reaction Ru(hfac)2(CO)2(g) + SiH4(g) → Ru(s) + SiH3OC(CF3)(CHC(CF3)(O))(g) + Hhfac(g) + 2 CO(g), Hhfac: hexafluoroacetylacetone (enol), hfac: hexafluoroacetylacetonate by rev-vdW-DF2 (remark: this method missed its lab check, putting depositions too far uphill) → electronic reaction energy 1.68 eV, reaction free energy with each gas at 1 bar (200 °C) -0.19 eV, reaction free energy with each gas at 1 bar (300 °C) -0.57 eV, reaction free energy with each gas at 1 bar (400 °C) -0.95 eV
reaction TiCpCl3(g) + 5 Al(C2H5)3(g) → Al3Ti(s) + AlCp(g) + AlCl3(g) + 15 C2H4(g) + 15/2 H2(g) by optB88-vdW//rev-vdW-DF2 (remark: this method missed its lab check, putting depositions too far uphill) → electronic reaction energy 14.53 eV, reaction free energy with each gas at 1 bar (200 °C) 1.07 eV, reaction free energy with each gas at 1 bar (300 °C) -1.28 eV, reaction free energy with each gas at 1 bar (400 °C) -3.60 eV
reaction Co(acac)2(g) + 1.269 Al(CH3)3(g) → Co(s) + 1.269 Al(acac)(CH3)2(g) + 0.6538 CHCCHCO(g) + 0.4038 CO2(g) + 1.904 CH4(g), acac: acetylacetonate by optB88-vdW//rev-vdW-DF2 (remark: this method missed its lab check, putting depositions too far uphill) → electronic reaction energy -1.53 eV, reaction free energy with each gas at 1 bar (200 °C) -2.96 eV, reaction free energy with each gas at 1 bar (300 °C) -3.23 eV, reaction free energy with each gas at 1 bar (400 °C) -3.50 eV
the reaction Ir(EtCp)(chd)(g) + 39/4 O2(g) → Ir(s) + C6H6(g) + 7 CO2(g) + 11/2 H2O(g), chd: 1,3-cyclohexadiene by rev-vdW-DF2 (remark: this method missed its lab check, putting depositions too far uphill) → electronic reaction energy -41.24 eV, reaction free energy with each gas at 1 bar (200 °C) -42.82 eV, reaction free energy with each gas at 1 bar (300 °C) -43.19 eV, reaction free energy with each gas at 1 bar (400 °C) -43.56 eV
the reaction Zr(N(CH3)2)4(g) + 3 [Al(CH3)2Cl]2(g) → ZrAl3(s) + 3 Al(CH3)Cl2(g) + 4 CH3NCH2(g) + 2 H2(g) + 9 CH3(g) by RPBE//rev-vdW-DF2 (remark: this method missed its lab check, putting depositions too far uphill) → electronic reaction energy 22.11 eV, reaction free energy with each gas at 1 bar (200 °C) 10.87 eV, reaction free energy with each gas at 1 bar (300 °C) 8.87 eV, reaction free energy with each gas at 1 bar (400 °C) 6.88 eV
reaction Cu(hfac)2(g) + 5 H2(g) + 8 O2(g) → Cu(s) + 10 CO2(g) + 12 HF(g), hfac: hexafluoroacetylacetonate by optB88-vdW//rev-vdW-DF2 (remark: this method missed its lab check, putting depositions too far uphill) → electronic reaction energy -39.38 eV, reaction free energy with each gas at 1 bar (200 °C) -44.70 eV, reaction free energy with each gas at 1 bar (300 °C) -45.92 eV, reaction free energy with each gas at 1 bar (400 °C) -47.14 eV
overall reaction TiI4(g) + 6 SiH4(g) = TiSi2(s) + 4 SiH3I(g) + 6 H2(g) by optB88-vdW//rev-vdW-DF2 (remark: this method missed its lab check, putting depositions too far uphill) → electronic reaction energy 0.38 eV, reaction free energy with each gas at 1 bar (200 °C) -1.35 eV, reaction free energy with each gas at 1 bar (300 °C) -1.68 eV, reaction free energy with each gas at 1 bar (400 °C) -2.02 eV
the reaction WO2Cl2(g) + 3 H2(g) → W(s) + 2 HCl(g) + 2 H2O(g) by RPBE//rev-vdW-DF2 (remark: this method missed its lab check, putting depositions too far uphill) → electronic reaction energy 0.99 eV, reaction free energy with each gas at 1 bar (200 °C) 1.21 eV, reaction free energy with each gas at 1 bar (300 °C) 1.18 eV, reaction free energy with each gas at 1 bar (400 °C) 1.16 eV
reaction MoCp(CO)2(NO)(g) + 29/10 CH3OH(g) → Mo(s) + 4/5 CpH(g) + 59/10 HCHO(g) + 1/2 N2(g) by optB88-vdW//rev-vdW-DF2 (remark: this method missed its lab check, putting depositions too far uphill) → electronic reaction energy 4.15 eV, reaction free energy with each gas at 1 bar (200 °C) 1.31 eV, reaction free energy with each gas at 1 bar (300 °C) 0.83 eV, reaction free energy with each gas at 1 bar (400 °C) 0.35 eV
the reaction ZrCl4(g) + 6 SiHCl3(g) → ZrSi2(s) + 4 SiCl4(g) + 6 HCl(g) by rev-vdW-DF2 (remark: this method missed its lab check, putting depositions too far uphill) → electronic reaction energy 4.95 eV, reaction free energy with each gas at 1 bar (200 °C) 3.50 eV, reaction free energy with each gas at 1 bar (300 °C) 3.22 eV, reaction free energy with each gas at 1 bar (400 °C) 2.93 eV
MoBr4(g) + 3 SiH3CH3(g) → MoSi2(s) + SiBr4(g) + 3 H2(g) + 3 CH4(g) by rev-vdW-DF2 (remark: this method missed its lab check, putting depositions too far uphill) → electronic reaction energy -4.72 eV, reaction free energy with each gas at 1 bar (200 °C) -5.75 eV, reaction free energy with each gas at 1 bar (300 °C) -5.97 eV, reaction free energy with each gas at 1 bar (400 °C) -6.19 eV
reaction Ni(CH2CHCH2)2(g) + H2(g) → Ni(s) + 2 CH3CHCH2(g) by optB88-vdW//rev-vdW-DF2 (remark: this method missed its lab check, putting depositions too far uphill) → electronic reaction energy -1.66 eV, reaction free energy with each gas at 1 bar (200 °C) -1.73 eV, reaction free energy with each gas at 1 bar (300 °C) -1.79 eV, reaction free energy with each gas at 1 bar (400 °C) -1.83 eV